Simulation summary

formula & method & remark & result \\
\hline
P213 RuGe(110) on Aea2 Si2CN4(100) & r2SCAN+rVV10 with HSE06 band edges & - & VBM of RuGe relative to Si2CN4 2.23 eV; CBM of RuGe relative to Si2CN4 -2.99 eV \\
Mg3P2(110) [Ia-3]/CoCr2O4(110) [Fd-3m] junction & r2SCAN+rVV10 with HSE06 band edges & - & VBM of Mg3P2 relative to CoCr2O4 0.79 eV; CBM of Mg3P2 relative to CoCr2O4 -0.83 eV \\
MgF2(110) [P4_2/mnm]/Zn2SnO4(001) [Imma] [spinel (100)] junction & r2SCAN+rVV10 with HSE06 band edges & - & VBM of MgF2 relative to Zn2SnO4 -3.27 eV; CBM of MgF2 relative to Zn2SnO4 3.54 eV \\
GdTaO4(001) [P2/c]/SnO(001) [P4/nmm] junction & r2SCAN+rVV10 with HSE06 band edges & 4f levels left out & VBM of GdTaO4 relative to SnO -3.65 eV; CBM of GdTaO4 relative to SnO 1.71 eV \\
CuInTe2(110) [I-42d]/GaSb(110) [F-43m] junction & r2SCAN+rVV10 with dielectric-dependent hybrid r2SCAN band edges & - & VBM of CuInTe2 relative to GaSb -0.28 eV \\
CdTe(110) [F-43m]/AgI(110) [F-43m] junction & r2SCAN+rVV10 & not checked against measurements & VBM of CdTe relative to AgI 0.09 eV; CBM of CdTe relative to AgI -0.53 eV \\
BaO2(001) [I4/mmm]/AlP(100) [F-43m] junction & r2SCAN+rVV10 with HSE06 band edges & - & VBM of BaO2 relative to AlP -1.76 eV; CBM of BaO2 relative to AlP -0.17 eV \\
GaAs(110) [F-43m]/InGaAs2(100) [P-4m2] [zincblende (110)] junction & hybrid DFT (HSE06) & not checked against measurements & VBM of GaAs relative to InGaAs2 -0.15 eV; CBM of GaAs relative to InGaAs2 0.60 eV \\
C2221 BaNb2O6(010) on Cc Cu2GeS3(010) & r2SCAN+rVV10 with HSE06 band edges & - & VBM of BaNb2O6 relative to Cu2GeS3 -3.38 eV; CBM of BaNb2O6 relative to Cu2GeS3 -0.27 eV \\
I-42d MgGeP2(110) on P-3m1 SrMg2Sb2(0001) & r2SCAN+rVV10 with HSE06 band edges & - & VBM of MgGeP2 relative to SrMg2Sb2 -0.84 eV; CBM of MgGeP2 relative to SrMg2Sb2 -0.05 eV \\
Cc Cu2GeSe3(010) on R-3 TiNb3O6(10-11) & r2SCAN+rVV10 with HSE06 band edges & - & VBM of Cu2GeSe3 relative to TiNb3O6 0.51 eV; CBM of Cu2GeSe3 relative to TiNb3O6 -0.36 eV \\
BaMg2Sb2(0001) [P-3m1]/LaSeF(0001) [P6_3/mmc] junction & r2SCAN+rVV10 with HSE06 band edges & - & VBM of BaMg2Sb2 relative to LaSeF 0.79 eV; CBM of BaMg2Sb2 relative to LaSeF -0.49 eV \\
MoS2(0001) [P6_3/mmc]/SrTiN2(001) [P4/nmm] junction & r2SCAN+rVV10 with HSE06 band edges & - & VBM of MoS2 relative to SrTiN2 -0.76 eV; CBM of MoS2 relative to SrTiN2 -1.23 eV \\
InP(100) [F-43m]/BaB2Se6(001) [Cmce] junction & r2SCAN+rVV10 with HSE06 band edges & - & VBM of InP relative to BaB2Se6 1.44 eV; CBM of InP relative to BaB2Se6 0.23 eV \\
Cu2SnS3(010) [Cc]/Ca3WO6(010) [P2_1/c] junction & r2SCAN+rVV10 with HSE06 band edges & - & VBM of Cu2SnS3 relative to Ca3WO6 3.22 eV; CBM of Cu2SnS3 relative to Ca3WO6 -0.80 eV \\
F-43m CdSe(110) on I-42d AgInSe2(110) & hybrid DFT (HSE06) & not checked against measurements & VBM of CdSe relative to AgInSe2 -0.34 eV; CBM of CdSe relative to AgInSe2 0.15 eV \\
TbNiSb(100) [F-43m]/SrZrO3(100) [Pm-3m] junction & r2SCAN+rVV10 with HSE06 band edges & 4f levels left out & VBM of TbNiSb relative to SrZrO3 3.56 eV; CBM of TbNiSb relative to SrZrO3 -0.84 eV \\
Cs2PtCl6(110) [Fm-3m]/HfSe3(10-1) [P2_1/m] junction & r2SCAN+rVV10 with HSE06 band edges & - & VBM of Cs2PtCl6 relative to HfSe3 -2.73 eV; CBM of Cs2PtCl6 relative to HfSe3 -0.40 eV \\
ZnTe(100) [F-43m]/CdS(100) [F-43m] junction, fit 2 & hybrid DFT (HSE06) & - & VBM of ZnTe relative to CdS 1.44 eV \\
BaPdS2(110) [Cmcm]/Ga2O3(100) [C2/m] junction & r2SCAN+rVV10 with HSE06 band edges & - & VBM of BaPdS2 relative to Ga2O3 3.36 eV; CBM of BaPdS2 relative to Ga2O3 0.39 eV \\
Bi2O2Te(112) [I4/mmm]/BaSiO3(001) [P2_12_12_1] junction & r2SCAN+rVV10 with HSE06 band edges & - & VBM of Bi2O2Te relative to BaSiO3 3.26 eV \\
AlP(110) [F-43m]/Sn2S3(101) [Pnma] junction & r2SCAN+rVV10 with HSE06 band edges & - & VBM of AlP relative to Sn2S3 -0.53 eV; CBM of AlP relative to Sn2S3 0.51 eV \\
RbNdO2(0001) [R-3m]/Bi2Se3(0001) [R-3m] junction & r2SCAN+rVV10 with HSE06 band edges & 4f levels left out & VBM of RbNdO2 relative to Bi2Se3 0.51 eV \\
CuInSe2(110) [I-42d]/InGaP2(100) [P-4m2] [zincblende (110)] junction & r2SCAN+rVV10 & not checked against measurements & VBM of CuInSe2 relative to InGaP2 0.43 eV; CBM of CuInSe2 relative to InGaP2 -0.94 eV \\